1. Ca$_{4}$La$_{6}$IrPd$_{39}$Al$_{10}$ in Pmm2, orthorhombic: r²SCAN K$_{0}$ 126 GPa
2. lanthanum tungsten oxide (La$_{2}$WO$_{6}$) in P2$_{1}$2$_{1}$2$_{1}$, orthorhombic: r2SCAN+U K$_{0}$ 113 GPa
3. MgCdSi$_{2}$As$_{4}$ in I$\bar{4}$, tetragonal: r2SCAN+rVV10 K$_{0}$ 69 GPa
4. nickel titanium oxide (Ni$_{2}$TiO$_{4}$) in Fd$\bar{3}$m, cubic: r2SCAN+U+rVV10 K$_{0}$ 201 GPa
5. intermetallic Co$_{24}$Al$_{5}$ in I$\bar{4}$3m, cubic: r²SCAN K$_{0}$ 191 GPa
6. copper scandium titanium oxide (CuScTi$_{9}$O$_{20}$) in C2/m, monoclinic: r²SCAN K$_{0}$ 179 GPa
7. SrCa2SbI3 in P4/mmm: r²SCAN K$_{0}$ 28 GPa
8. CoHPO$_{3}$·H$_{2}$O in Pca2$_{1}$, orthorhombic: r2SCAN+U+rVV10 K$_{0}$ 54 GPa
9. titanium osmium silicide (Ti$_{4}$Os$_{5}$Si) in P4/mmm, tetragonal: GGA-PBEsol K$_{0}$ 278 GPa
10. KNaSbOF5 in P4212: r²SCAN K$_{0}$ 26 GPa
11. Ge$_{2}$TeS$_{3}$ in I$\bar{4}$, tetragonal: r²SCAN K$_{0}$ 21 GPa
12. lanthanum carbide (LaC$_{9}$) in C2/m, monoclinic: r2SCAN+rVV10 K$_{0}$ 112 GPa